First-principles data

Task: estimate the r2SCAN+rVV10 result for MnAsS₄ (space group C2/m) (evaluated at temperature T = 300 K).
Answer: 50% thermal conductivity accumulation frequency at 100 nm grain size 95 1/cm and 90% thermal conductivity accumulation frequency at 100 nm grain size 189 1/cm